{"compound": "the reaction SiHCl3* → SiHCl2* + Cl* on Si-terminated NbSi2(10-12) precovered with 5.2 I per nm²", "system": "1.53 nm² cell", "method": "harmonic transition-state theory on optB88-vdW//rev-vdW-DF2", "remark": "the same calculation in rev-vdW-DF2 missed its lab check on clean surfaces' barriers", "log10 of the site-normalized backward rate constant in s⁻¹ at unit coverages, 300 °C": -7.3, "common logarithm of the reaction probability per surface collision from the gas phase at 300 °C, layer blocking not included": -13.5}